{"formula": "Ta₂VCo₂Ru", "sg": "C2/m", "xc": "MACE-MPA-0 (machine-learned potential)", "bulk modulus [GPa]": 241}
{"formula": "V4Mo", "sg": "R-3m", "xc": "PET-OMAD-S (machine-learned potential)", "bulk modulus [GPa]": 181}
{"formula": "Ti₃Cu₄Sn₂", "sg": "P-62m", "xc": "MACE-MPA-0 (machine-learned potential)", "bulk modulus [GPa]": 115}
{"formula": "PtPdNi₄", "sg": "F-43m", "xc": "MACE-MPA-0 (machine-learned potential)", "bulk modulus [GPa]": 201}
{"formula": "BiSb₇", "sg": "R3m", "xc": "HSE06", "bulk modulus [GPa]": 36}
{"formula": "WMo₂AlN₄", "sg": "P3m1", "xc": "PET-OMAD-S (machine-learned potential)", "bulk modulus [GPa]": 248}
{"formula": "W₄Ag", "sg": "I4/m", "xc": "PBEsol", "bulk modulus [GPa]": 269}
{"formula": "Ta₂AuAl", "sg": "P4/mmm", "xc": "HSE06", "bulk modulus [GPa]": 188}
{"formula": "CdHf₃N₄", "sg": "Pm-3m", "xc": "r2SCAN", "bulk modulus [GPa]": 258}
{"formula": "Ba4Ir2Pt2C3N", "sg": "Fmmm", "xc": "PBEsol", "bulk modulus [GPa]": 100}
{"formula": "Cd2Cu5O7", "sg": "R3m", "xc": "MACE-MPA-0 (machine-learned potential)", "bulk modulus [GPa]": 113}
{"formula": "Al₃PAs₂", "sg": "Cmc2₁", "xc": "PET-OMat-S (machine-learned potential)", "bulk modulus [GPa]": 71}
{"formula": "GeHf₂Te₃", "sg": "P-3m1", "xc": "PBEsol", "bulk modulus [GPa]": 54}
{"formula": "Nb3Mn2Pd", "sg": "P4/mmm", "xc": "SevenNet-0 (machine-learned potential)", "bulk modulus [GPa]": 207}
{"formula": "HfPtGa", "sg": "P6₃/mmc", "xc": "HSE06", "bulk modulus [GPa]": 160}
{"formula": "Cd₆S₅Se", "sg": "C222", "xc": "PBEsol", "bulk modulus [GPa]": 60}
{"formula": "Sc₂InN₃", "sg": "Pmmm", "xc": "PBEsol", "bulk modulus [GPa]": 201}
{"formula": "Mg₃YCu₄", "sg": "P4/mmm", "xc": "PET-OMAD-S (machine-learned potential)", "bulk modulus [GPa]": 71}
{"formula": "ordered InAs₀.₂Sb₀.₈", "sg": "I-4m2", "xc": "PBEsol", "bulk modulus [GPa]": 45}
{"formula": "In4AlAsBi4", "sg": "R3m", "xc": "PET-MAD-S 1.6+D3(BJ) (machine-learned potential)", "bulk modulus [GPa]": 42}
{"formula": "LiCuInAlTe₃S", "sg": "P1", "xc": "PBEsol", "bulk modulus [GPa]": 44}
{"formula": "TaNb₂MoCo₂", "sg": "Fmm2", "xc": "PBEsol", "bulk modulus [GPa]": 238}
{"formula": "GaB₄P₄Sb", "sg": "I-4", "xc": "r2SCAN", "bulk modulus [GPa]": 135}
{"formula": "Sc₂Au₃Ag", "sg": "P4mm", "xc": "PET-OMat-S (machine-learned potential)", "bulk modulus [GPa]": 108}
{"formula": "rutile SnO₂", "sg": "P4₂/mnm", "observed": "bulk modulus = 212.3 GPa (cassiterite (rutile structure), 298 K, adiabatic)", "xc": "r2SCAN", "bulk modulus [GPa]": 208}
{"formula": "Sc₆TaSbO₂", "sg": "Fm-3m", "xc": "SevenNet-0 (machine-learned potential)", "bulk modulus [GPa]": 141}
{"formula": "Ti₃TaNb₂W₃Al₃", "sg": "Imm2", "xc": "HSE06", "bulk modulus [GPa]": 191}
{"formula": "Ti2AlSi", "sg": "P4/mmm", "xc": "PBEsol", "bulk modulus [GPa]": 138}
{"formula": "LaLuNi₆Cu₄", "sg": "P6/mmm", "xc": "PBEsol", "bulk modulus [GPa]": 151}
{"formula": "WSnS₂Se₂", "sg": "P-3m1", "xc": "vdW-DF2", "bulk modulus [GPa]": 35}
{"formula": "Ti₃Mo₂WGe₂Si", "sg": "Amm2", "xc": "HISS", "bulk modulus [GPa]": 208}
{"formula": "ScNiSn", "sg": "P6₃mc", "xc": "PBEsol", "bulk modulus [GPa]": 105}